Computed values

unsupported 10-cation-layer (110) film of zinc-blende GaN (space group F-43m), indexed using lattice parameters 4.5, 4.5 and 4.5 Å, 2×2 simulation cell, 3 H2O per 57 Å² added to each of the two surfaces by PBEsol on r2SCAN+rVV10 geometries (remark: not checked against measurements) => total energy referenced to the bulk P63mc wurtzite crystal and isolated H2O molecules (T = 0 K) 12.0 meV per cation, energy of the parent crystal relative to bulk wurtzite (P63mc) 11.9 meV per cation